Computed values

DFT-PBEsol run on BeCdZnTe3 (P3m1), neutral Cd-on-Zn antisite, 24-atom cell, from the pure elements finished: energy of formation = 0.18 eV